Simulation summary

According to DFT-HSE06, a vanadium substitutional on titanium in NiAs-type TiSe (1 in 18) has a density of states within about 0.4 eV of the Fermi energy of 0.431 states/eV per atom.
According to DFT-HSE06, Ir7Ga (space group Fm-3m, cubic) has a density of states within about 0.4 eV of the Fermi energy of 0.555 states/eV per atom.
According to v2-sregTM, a neutral B interstitial in MgTi2Rh3 (space group P4/mmm) (24-atom cell) has a density of states within about 0.4 eV of the Fermi energy of 0.609 states/eV per atom.
According to DFT-PBEsol, a neutral Mo vacancy (next to 2 Mo, 4 Nb and 2 Ta) in TaNb2Mo5 (space group I4/mmm) (32-atom cell) has a density of states within about 0.4 eV of the Fermi energy of 0.685 states/eV per atom.
According to N12, a neutral zinc-on-calcium antisite (12-fold site) in Ca2Ag5Zn2 (space group P4/mmm, tetragonal) (36-atom cell) has a density of states within about 0.4 eV of the Fermi energy of 0.385 states/eV per atom.
At the HISS level, β-Nb2C (space group P-31m) shows a density of states within about 0.4 eV of the Fermi energy of 0.314 states/eV per atom.
At the HSEsol level, a neutral niobium-on-ruthenium antisite in TiNbWRu (space group Pmmm, orthorhombic) (32-atom cell) shows a density of states within about 0.4 eV of the Fermi energy of 0.544 states/eV per atom.
At the DFT-PBEsol level, a gallium substitutional on platinum in L12-ordered CrPt3 (1 in 24) shows a density of states within about 0.4 eV of the Fermi energy of 0.957 states/eV per atom, a spin polarization near the Fermi level of 66.95 %, a net μ_spin per cell of 22.41 μB and a largest single-site spin moment (m_max) of 2.837 μB.
At the DFT-r2SCAN level, Ga substituting for B in TaAlB (space group C2/c) (1 in 10) shows a density of states within about 0.4 eV of the Fermi energy of 0.329 states/eV per atom.
According to DFT-r2SCAN, Zn substituting for Al in NbAuAl (space group P-6m2) (1 in 12) has a density of states within about 0.4 eV of the Fermi energy of 0.567 states/eV per atom.
At the WC level, β-MgAgSb (space group P4/nmm, tetragonal) shows a density of states within about 0.4 eV of the Fermi energy of 0.175 states/eV per atom.
At the DFT-r2SCAN level, a neutral titanium monovacancy in Sr2Ti2O5 (space group P4/mmm, tetragonal) (36-atom cell) shows a density of states within about 0.4 eV of the Fermi energy of 0.316 states/eV per atom.
According to MVS, a neutral native nitrogen interstitial in Ti2CrCN2 (space group Immm, orthorhombic) (30-atom cell) has a density of states within about 0.4 eV of the Fermi energy of 0.261 states/eV per atom, a spin polarization near the Fermi level of -13.28 %, a net μ_spin per cell of 11.23 μB and a largest single-site spin moment (m_max) of 2.532 μB.
According to DFT-HSE06, a lead substitutional on aluminum (site 1 of 2) in AgAl4 (space group I4/m, tetragonal) (1 in 32) has a density of states within about 0.4 eV of the Fermi energy of 0.318 states/eV per atom.
According to DFT-PBEsol, a neutral Ca vacancy in CaFe2SiP (space group I4mm) (25-atom cell) has a density of states within about 0.4 eV of the Fermi energy of 0.828 states/eV per atom, a spin polarization near the Fermi level of -3.24 %, a net μ_spin per cell of 0.555 μB and a largest single-site spin moment (m_max) of 0.073 μB.
According to DFT (LDA), Ir substituting for Rh in SrRhPF (space group P4/nmm) (1 in 8) has a density of states within about 0.4 eV of the Fermi energy of 0.457 states/eV per atom.
At the r2SCAN+SOC level, a neutral He interstitial in Y4Zn3In (space group R-3m) (32-atom cell) shows a density of states within about 0.4 eV of the Fermi energy of 0.643 states/eV per atom.
At the DFT-r2SCAN level, a substitutional indium impurity in hcp Ag (space group P63/mmc, hexagonal) (1 in 36) (remark: doubtful) shows a density of states within about 0.4 eV of the Fermi energy of 0.232 states/eV per atom.
According to WC, a neutral aluminum monovacancy (site 2 of 6) in Ru3NiAl6 (space group Amm2, orthorhombic) (30-atom cell) (remark: doubtful: the average over energy may be far from the value at the Fermi level itself, and can even change the other way) has a density of states within about 0.4 eV of the Fermi energy of 0.382 states/eV per atom.
At the DFT (LDA) level, a silicon substitutional on germanium in ScZn2Ge (space group P4/mmm, tetragonal) (1 in 8) shows a density of states within about 0.4 eV of the Fermi energy of 0.311 states/eV per atom.
At the DFT (LDA) level, a neutral Ir vacancy in Ca2IrSi (space group R3m) (28-atom cell) shows a density of states within about 0.4 eV of the Fermi energy of 0.759 states/eV per atom.
At the DFT-r2SCAN level, TiNb3Co8 (space group P3m1, trigonal) (remark: doubtful) shows a density of states within about 0.4 eV of the Fermi energy of 1.209 states/eV per atom, a spin polarization near the Fermi level of -21.18 % and a largest single-site spin moment (m_max) of 1.782 μB.
At the r2SCAN+rVV10 level, a neutral silver-on-copper antisite (site 3 of 3) in Ag2Cu3NiSn2 (space group Pm, monoclinic) (32-atom cell) shows a density of states within about 0.4 eV of the Fermi energy of 0.346 states/eV per atom.
According to HISS, an iodine substitutional on tellurium (5-fold site) in La4Te7 (space group Cmm2, orthorhombic) (1 in 21) has a density of states within about 0.4 eV of the Fermi energy of 0.137 states/eV per atom.